First-principles data

[DFT (r2SCAN)] Ca12PtZn6 [No. 204]: interband contribution to ε2 at 0.5 eV = 100, interband contribution to ε2 at 0.75 eV = 50, interband contribution to ε2 at 1 eV = 28, interband contribution to ε2 at 1.25 eV = 18, interband contribution to ε2 at 1.5 eV = 16, interband contribution to ε2 at 2 eV = 7.7
[DFT (r2SCAN)] Hf3NbC2N2 [No. 166]: interband contribution to ε2 at 0.5 eV = 46, interband contribution to ε2 at 0.75 eV = 40, interband contribution to ε2 at 1 eV = 29, interband contribution to ε2 at 1.25 eV = 12, interband contribution to ε2 at 1.5 eV = 5.8, interband contribution to ε2 at 2 eV = 2.5
[DFT (r2SCAN)] Pd5CuAu4 [No. 123]: interband contribution to ε2 at 0.5 eV = 34, interband contribution to ε2 at 0.75 eV = 31, interband contribution to ε2 at 1 eV = 27, interband contribution to ε2 at 1.25 eV = 24, interband contribution to ε2 at 1.5 eV = 21, interband contribution to ε2 at 2 eV = 16
[DFT (r2SCAN)] Sr2In2Ga [C2/m]: interband contribution to ε2 at 3 eV = 12, interband contribution to ε2 at 5 eV = 4.3